Within r²SCAN + T-matrix, interstitial Fe in α-Al2O3 [R-3c] (charge +3, 1 unpaired electron) (remark: not checked against measurements; the defect's scattering is probably a little low; a charged defect's resonance can depend on the cell's size; leaves out scattering by the defect's spin or reorientation) is found to have a frequency of the lowest phonon-scattering resonance, sharp or broad, determined from scattering phase shifts of 6.2 THz.
Within PW6B95-D3(BJ)//ωB97X-D3(BJ), the pre-reaction adduct in the vapor-phase ligand substitution MoI$_{4}$ + SiH$_{3}$N(CH$_{3}$)$_{2}$ → Mo(N(CH$_{3}$)$_{2}$)I3 + SiH$_{3}$I (triplet) (remark: not checked against measurements) is found to have a H$_{rel}$ (298 K, separated reactants as zero) of -56.6 kJ mol⁻¹.
Within HSE06, an O vacancy near the interface of orthorhombic Hf0.5Zr0.5O2(100) on amorphous Al2O3 (1.9 Å into the amorphous Al2O3 from interface 2, at a site bonded to 3 Al) (remark: one site in one model) is found to have a total spin magnetic moment (q = +1) of 1 μB, a minimum Al–Al distance across the vacancy (q = +1) of 2.93 Å and a peak single-atom spin from Hirshfeld population analysis, on Al, in the +1 charge state of 0.38 μB.
a single In adatom on free-standing pristine monolayer h-BN under 4% biaxial tensile strain was studied in r²SCAN+rVV10 (remark: this method missed its lab check), where its E$_{b}$ at the lowest-energy site, relative to the free atom (positive = bound) equals 0.35 eV, its ΔE$_{TS}$ for atom permeation, referenced to the gas-phase atom equals 7.43 eV, its energy at the most stable site relative to bulk In equals 2.29 eV and its energy of the penetration transition state referenced to bulk In equals 10.07 eV.
an O vacancy with added F near the Al$_{2}$O$_{3}$/GaN(0001) interface (4.8 Å into the amorphous Al2O3 from interface 1, the Ga face, (0001), of GaN against Al2O3) was studied in HISS (remark: one site in one model; not checked against measurements), where its binding energy of F relative to a free F atom (positive if bound), charge state +1 before and after binding equals 7.70 eV and its F binding energy relative to the gas-phase atom (positive when bound, electron chemical potential at the GaN CBM) equals 5.68 eV.
An ordered monolayer of the carboxylic acid C13H10O2 (R-COOH → RCOO* + ½ H2, R = biphenyl-4-yl) on bare Ni(111) (3.21 molecules per nm², 1 per cell) was studied in r²SCAN+rVV10 on rev-vdW-DF2 geometries (remark: this kind of calculation missed its lab check; such changes were mostly too negative), where its ΔWF upon coating equals -1.23 eV.
the aqueous conversion of [Sr(C2H7O7P2)(H2O)7]⁺ (capped square antiprismatic, singlet, ligand bound by 2 phosphoryl O, protonated at alcohol O and phosphoryl O ×3) to [Sr(C2H7O7P2)(H2O)6]⁺ (dodecahedral, singlet, ligand bound by 1 alcohol OH and 1 phosphoryl O, protonated at coordinated alcohol O and phosphoryl O ×3) (balanced by liquid water; ligand, in any protonation state: 1-hydroxyethane-1,1-diphosphonate) was studied in r²SCAN-D4/SMD//B3LYP-D4 with no outer waters (remark: not checked against measurements), where its change in standard Gibbs free energy at 25 °C equals -13.8 kJ mol⁻¹.
Ir(CH$_{2}$CHCH$_{2}$)$_{3}$* → Ir(CH$_{2}$CHCH$_{2}$)$_{2}$* + CH$_{2}$CHCH$_{2}$* on NH-precovered Ir(111) (3.7 NH/nm²) (1.61 nm² cell) was studied in RPBE//rev-vdW-DF2 (remark: counts from the reactant's rearranged layer; the top may be too high, as its layer is in a higher form than the reactant's; the search may have missed a lower arrangement of the layer; DFT didn't follow the whole path; the saddle is mainly another motion than the bond's breaking; it binds differently on the clean surface; the clean surface's value is doubtful), where its ΔE$_{a}$,app (covered − clean), with gas-phase reference states equals 0.69 eV.
V_O with added H near the a-HfO$_{2}$/a-Al$_{2}$O$_{3}$ interface (0.1 Å into the amorphous Al2O3 from interface 1) was studied in HSE06 (remark: one site in one model; the passivant doesn't stay bonded at the defect; the defect moves or rebonds away from this site; its depth differs with its charge), where its length of the shortest bond formed by the H atom, with O, charge state +3 equals 0.992 Å and its IAO partial charge on H (charge state +3) equals 0.39 e.
A nitrogen–titanium defect pair ($\mathrm{N_{i}}$–$\mathrm{Ti_{Hf}}$) in monoclinic hafnium oxide [P2$_{1}$/c] (net spin 0 μB at charge +1 and 1 μB at charge 0, in a metastable form at charge 0) was studied in HSE06 (remark: one charge is never the lowest (negative U); such values missed their lab check), where its E(q = +1, R$_{eq}$ of q = 0) − E(q = +1, R$_{eq}$ of q = +1) equals 0.95 eV, its Huang-Rhys parameter for charge state +1, from the relaxed geometry of charge state 0 equals 18, its effective phonon energy ħΩ in charge state +1, along the +1/0 configuration coordinate equals 46 meV, its E(q = 0, R$_{eq}$ of q = +1) − E(q = 0, R$_{eq}$ of q = 0) equals 0.96 eV, its Huang-Rhys parameter for charge state 0, from the relaxed geometry of charge state +1 equals 19 and its effective phonon energy ħΩ in charge state 0, along the +1/0 configuration coordinate equals 44 meV.
the reaction Al(iPr-amd)I* → Al(iPr-amd)* + I* on Al-terminated NiAl(100) (iPr-amd: N,N'-diisopropylacetamidinate) was studied in RPBE//rev-vdW-DF2 (remark: this method puts whole depositions too far uphill), where its surface reaction energy ΔE, each adsorbate in its own cell equals -0.12 eV.
the elementary step HCOOH* → HCOO* + H* on CO-covered Rh(211) with 9.4 preadsorbed CO per nm² (1.07 nm² cell) was studied in harmonic transition-state theory on RPBE//rev-vdW-DF2, where its log10 k$_{b}$ (s⁻¹ per site, unit coverages) at 300 °C equals 8.2 and its log10 of the reactive sticking coefficient at 300 °C, neglecting site blocking by the layer equals -19.2.
a single Sn atom adsorbed on W(211) was studied in r²SCAN+rVV10 (remark: this method missed its lab check on metal adatoms; the program warned about an electronic state; the slab's magnetism may be an artefact), where its adsorption energy referenced to the isolated gas-phase atom (negative if bound) equals -5.425 eV.
An added O atom (bonded to 4 Ga at 1.98 to 2.22 Å; 1.4 Å into the GaN from the interface at the Ga face (0001) of GaN) at an N vacancy with added O (charge 0; spin moment 1 μB; 1.4 Å into the GaN from the interface at the Ga face (0001) of GaN) in a stack of GaN/SiO$_{2}$ heterostructure formed on the polar surfaces of GaN was studied in HSE06 ΔSCF (remark: atoms' shifts narrowly missed their lab check; one small model of the interface; the mean of any spin-split line; includes this model's interface dipole), where its O 1s core-level shift with respect to the mean binding energy in the interior of a-SiO$_{2}$ without the defect equals -0.19 eV.
the gas-phase dissociation HfF(NMe2)2⁺ → HfF(NMe2) + NMe2⁺ (rearranged) was studied in ωB97M-V//ωB97X-D3(BJ) (remark: not checked against measurements), where its 0 K dissociation energy equals 3.52 eV.
Within ωB97M-V//ωB97X-D3(BJ), the protonolysis reaction MoF$_{5}$(g) + H$_{2}$O$_{2}$(g) → Mo(OOH)F$_{4}$(g) + HF(g) is found to have an Eckart κ(T) for the highest transition state at T = 100 °C of 0.83, an Eckart κ(T) for the highest transition state at T = 200 °C of 0.85, an Eckart κ(T) for the highest transition state at T = 300 °C of 0.86 and an Eckart κ(T) for the highest transition state at T = 400 °C of 0.88.
Cr on Zr's site in monoclinic ZrO2 [P21/c] (charge -2, spin 2, about C1 symmetry, nucleus: Cr with 4 O at 1.98 to 2.12 Å, part of the defect and with the most spin) was studied in r²SCAN on HSE06 geometries, where its site spin magnetisation (Voronoi-cell integration) equals 3.661 electrons.
Within r²SCAN+rVV10, a shorted capacitor of polar (Pca21) ZrO2 (001) between Ti-ended TiN(111) electrodes (8 cation planes thick, rock-salt TiN strained to fit the film, abrupt single-domain model, polarization counted from cubic fluorite, with 1/2 O removed and 1/2 F added for each outermost cation at its top interface, polarized toward the top interface, planes counted from the interface that the polarization points away from) (remark: not checked against measurements) is found to have an average atoms-in-molecules (AIM) charge per cation in cation layer 7 of 2.64 e and an average atoms-in-molecules (AIM) charge per cation in cation layer 8 of 1.78 e.
Within r²SCAN molecular dynamics, one impact of a neutral 50 eV Ar atom on clean (110) surface of molybdenum (incident at 75° from the normal, on a line that passes 1.79 Å from Mo at the top and 1.24 Å from Mo at the top, slab at 0 K, depths below the host's highest atom, negative above it) (remark: one trajectory, not a mean) is found to have a ΔE$_{pot}$ at 205.2 fs of 0.28 eV.
The reaction O-H* + Sn(OMe)4 → O-Sn(OMe)3* + MeOH (first ligand exchange) on hydroxylated rutile SnO2(110), with 4.7 terminal OH and 4.7 bridging OH per nm² (1.29 nm² cell) was studied in rev-vdW-DF2//r²SCAN+rVV10 (remark: not checked against measurements; other bonds change too; sensitive to the slab's thickness), where its energy of adsorption before reaction, with negative values for bound states equals -1.53 eV, its reaction energy with both reactants and products at infinite separation equals -0.47 eV, its E$_{rxn}$ with the gaseous product still adsorbed, relative to the separated reactants equals -1.13 eV and its energy required to desorb the gaseous product equals 0.66 eV.
Co(acac)2 + Cl → Co(CH$_{3}$C(O)CHC(CH$_{2}$)O)(acac) + HCl in the gas phase (acac: acetylacetonate) was studied in ωB97X-D3(BJ), where its activation entropy at 298 K and 1 bar (from separated reactants, quintet path) equals -109.3 J/(mol K) and its zero-point contribution to the activation enthalpy (from separated reactants, quintet path) equals -18.0 kJ/mol.
Within CCSD(T)//ωB97X-D3(BJ), the gas-phase ion-pair formation e⁻ + ZnH(NMe2) → ZnH⁻ + NMe2⁺ (rearranged) + e⁻ (remark: not checked against measurements) is found to have a minimum energy thermochemically required for the reaction at 0 K of 8.09 eV.
Within ωB97M-V/C-PCM//B3LYP-D4, the aqueous cleavage of the Si-H bond of SiH2(OH)-H by F⁻ (3 further explicit waters, etchant at 1 mol/L, associative path) (remark: this method missed its lab check; the change with temperature is unreliable) is found to have a log10 of the pseudo-first-order Eyring rate constant per bond in s⁻¹ at 80 °C and 1 mol/L etchant of 0.1.
An O atom (bonded to 4 In; 2.84 Å from the defect) at an O vacancy holding two H (charge +2; as one H on metal and a hydroxyl; the missing O was bonded to 3 In; nearest metals In at 2.2 Å, In at 2.3 Å, In at 2.4 Å, In at 3.2 Å and In at 3.2 Å) in In$_{2}$O$_{3}$ in the amorphous phase was studied in HSE06 on r²SCAN geometries (remark: such values missed their lab check; a learned potential made the glass), where its ¹⁷O quadrupolar coupling constant C_Q equals -2.47 MHz.